Computed values

Sr2ZrPbO6 (space group P21/c); r²SCAN50 (remark: doubtful: it includes the strain energy of another functional's geometry); alloy formation enthalpy from the Pnma parent compounds SrZrO3 and SrPbO3 -5.526 meV per atom